Calculated properties

When TaSiAs [P4/nmm, tetragonal] is calculated with r²SCAN+rVV10, the maximum directional plasma frequency ω_p,max is 3.07 eV and the ħω_p,max − ħω_p,min is 0.47 eV.
We ran r²SCAN+rVV10 with independent particles and G0W0's gap, at long wavelengths on MgTeCl6 [R-3] and found that its zero-frequency birefringence at the independent-particle level is 0.045 and its zero-frequency IPA refractive index n(0) is 1.86.
We ran phonons alone in r²SCAN, at 300 K on CsPd5TlTe2 [P4/mmm] and found that its electron mean free path λ at 300 K (r2SCAN) is 8.0 nm.
We ran derived from G0W0@r²SCAN (with r²SCAN's spin-orbit coupling added) on Rb2SBr6 [Fm-3m] and found that its theoretical absolute difference between the G0W0+SOC band gap and 1.7 eV is 0.91 eV.